When a substrate-free ZrO2 film 3 cation layers thick, cut parallel to the (101) plane of the monoclinic P21/c crystal (before adsorption) is calculated with one-shot HSE06 on r2SCAN+rVV10 orbitals and geometries (remark: not checked against measurements; it may have no barrier to the lower form; only metastable), the γ_surf (mean of both faces) is 1.79 J/m^2 and the energy with respect to the bulk monoclinic (P21/c) phase is 1546.8 meV per cation.